DFT results

AlGaTe3 in Imm2, 1 + 1 superlattice by LDA (VWN) → electron effective mass 0.33 electron masses
monoclinic RbAlP in C2/m, monoclinic by DFT-r2SCAN → electron effective mass 0.48 electron masses